Calculated properties

With MACE-MPA-0 (machine-learned potential), we obtain for NbRuCuAl in Pmmm, no. 47 (remark: doubtful: it relaxed to a cell whose proportions differ from the given one's by over 8%) a bulk elastic modulus of 184 GPa. With PBEsol, we obtain for VN in P6_3/mmc, no. 194 an E_form of -1.30 eV/atom. When VN (B1, Fm-3m) is measured, the formation enthalpy is -217.3 kJ/mol.